Compound & Symmetry & Functional & Remark & B/G & Longitudinal wave speed c$_{L}$ [km/s] & Transverse sound velocity [km/s] & Average sound speed v$_{avg}$ [km/s] & Debye temperature [K] & Minimum lattice thermal conductivity [W/m-K] \\
\hline
TiPt$_{2}$Zn$_{3}$ & C2/m & r²SCAN & metallic, and in good metals electrons carry most of the heat & 2.76 & 4.50 & 2.23 & 2.50 & 305 & 0.84 \\